We ran r2SCAN+rVV10 on the reaction O-TaCl4* + BEt3 → O-TaEtCl3* + BEt2Cl (ligand swap with a co-reactant; following O-H* + TaCl5 → O-TaCl4* + HCl; the grafted Ta is bonded to one O and one OH of the surface) on α-cristobalite SiO₂(101) surface with a single-silanol density of 4.9 nm⁻² (1.63 nm² cell) and found that its transition-state interatomic distance of the Ta–C bond made in the reaction is 2.28 angstrom, its transition-state interatomic distance of the B–Cl bond made in the reaction is 1.91 angstrom, its TS bond length of the C–B bond that is cleaved is 2.24 angstrom, its TS bond length of the Ta–Cl bond that is cleaved is 2.58 angstrom and its νi(TS), lower bound is 142 cm-1.